Q: What does DD-RSH-CAM give for a neutral native chromium interstitial in Li₂CrCl₄ (space group C2/c) (28-atom cell) (remark: not the ground state)?
A: The cell spin magnetic moment is 22 μB and the largest local magnetic moment (spin contribution) is 4.313 μB.

Task: estimate the r²SCAN result for a (101̄1) slab of Cu₂Sb₃ (space group R3̄c) (11.2 Å film).
Answer: WF 4.46 eV

Task: estimate the HSE result for Cs₂TeCl₄Br₂ (space group I4/mmm).
Answer: calculated band gap 3.08 eV

Task: estimate the WC result for RuOs₂P₁₂ (space group P1̄) (remark: doubtful: it includes the strain energy of another functional's geometry).
Answer: mixing enthalpy with respect to P1̄ OsP₄ and P1̄ RuP₄ 1.124 meV/atom

Q: What does HSE give for a (010) slab of Ba₂TiS₃Se (space group Immm) (12.2 Å film)?
A: The calculated minimum direct energy gap is 1.054 eV.

Q: What does GGA-PBEsol give for RhPdZnAl (space group P4mm)?
A: The DOS within ~0.2 eV of E_F is 0.304 states/eV per atom, the average electron speed at the Fermi level is 5.946 10⁵ m/s, the shear modulus (VRH average) is 66.99 GPa, the E_Hill is 179.5 GPa, the c11 is 233.4 GPa and the c12 is 170.1 GPa.

Q: What does B3PW91 give for Rh substituting for Si in Si2CN4 (space group Aea2) (12.5% Rh) (remark: doubtful)?
A: The calculated largest energy gap near the Fermi level is 1.685 eV.

Task: estimate the r²SCAN result for lead incorporated on the zinc sublattice in stannite-type Cu₂ZnGeS₄ (1 in 4).
Answer: unit cell dimension a 5.412 Å, lattice constant c 10.53 Å, mean dopant–neighbour distance over the 4 closest atoms 2.737 Å and relative change in volume per atom 4.054 %

Task: estimate the EAM (force field) result for a (001) slab of Fe₆Pt₅Ni (space group Immm) (11.2 Å film).
Answer: surface energy per unit area 2.71 J m-2

Task: estimate the HSE result for Ga substituting for C (site 1 of 3) in B4C (space group Cm) (1 in 12).
Answer: calculated largest energy gap near the Fermi level 3.066 eV and calculated E_gap (HOMO-LUMO) 0.000 eV
In the lab, undoped B4C (R-3m) shows a band gap of 2.09 eV (boron carbide, exact stoichiometry not stated; later revised value).

Task: estimate the LDA result for cadmium incorporated on the indium sublattice in Hf₄ZnInC₂ (space group P6̄m2) (1 in 4).
Answer: DOS within ~0.4 eV of E_F 0.539 states/eV per atom

Q: What does GGA-PBEsol give for a (112̄0) slab of SrMgAg₂Zn₂ (space group P3̄m1) (9.0 Å film)?
A: The surface energy per unit area is 0.93 J m-2.

Task: estimate the vdW-DF-C09 result for a (110) slab of Ti₄MoCo₃ (space group P4/mmm) (6.4 Å film).
Answer: WF 3.99 eV

Task: estimate the SCAN result for Ga substituting for In (site 2 of 3) in In3Al2PSb4 (space group Cm) (1 in 9) (remark: doubtful: it includes the strain energy of another functional's geometry).
Answer: substitution energy 0.01 eV

Task: estimate the rev-vdW-DF2 result for a neutral vacant platinum site in BaPtSn₃ (space group I4mm) (25-atom cell).
Answer: DOS within ~0.4 eV of E_F 0.372 states/eV per atom

Task: estimate the SG4 result for a (010) slab of CaLa₂ZrO₆ (space group P2₁/c) (6.0 Å film) (remark: doubtful: it includes the strain energy of another functional's geometry).
Answer: surface energy per unit area 0.95 J m-2